Computed values

magnesium vanadium oxide (Mg$_{5}$VO$_{6}$) (space group C2/m), (010) face, 13.4 Å film / LDA+U (remark: doubtful) / magnetization M 0.2 Bohr magnetons per atom